Calculated properties

## ordered Ba0.5Ca0.5O [Pnma, #62], (010) face, film thickness 7.3 Å
r²SCAN results
electron affinity: 0.96 eV

## AgBS2, thin (100)-oriented layer, thickness t ≈ 13 Å (ordered-cell indices), Te substitution at the outermost S sites
PBEsol results
electron affinity: 4.08 eV

## Pb2Sn4S3Se3 [P-3m1, #164], (10-10) face, film thickness 10.8 Å
HSE12 results
electron affinity: 4.06 eV

## hexagonal beryllium nitride, (10-10) face, film thickness 4.9 Å
SCAN+rVV10 results
electron affinity: 2.05 eV

## NaLi2Sb [Fm-3m, #225], (110) face, film thickness 21.5 Å
r²SCAN results
electron affinity: 2.56 eV

## gallium(III) phosphide [P4_2/mnm, #136], (001) face, film thickness 7.7 Å
MVS results
electron affinity: 3.93 eV
observed: GaP (F-43m): electron affinity = 4 eV (300 K)

## ordered Ga0.5Al0.5N, thin (010)-oriented layer, approx. thickness 8 Å, In instead of the outermost Ga
HSEsol results
electron affinity: 1.89 eV

## LiLuSTe [P3m1, #156], (11-20) face, film thickness 10.2 Å
r²SCAN results
electron affinity: 2.98 eV

## Na3BrI2 [I4/mmm, #139], (110) face, film thickness 6.3 Å
WC results
electron affinity: 2.39 eV

## Ba2ZnBi2 [Cmc2_1, #36], (100) face, film thickness 9.7 Å
r²SCAN results
electron affinity: 2.90 eV

## wolframite-type nickel(II) tungstate, (010) face, film thickness 11.2 Å
PBEsol results
remark: not the ground state
electron affinity: 6.82 eV

## Ca3Zn2As4 [C2/m, #12], (010) face, film thickness 4.1 Å
r²SCAN results
electron affinity: 2.85 eV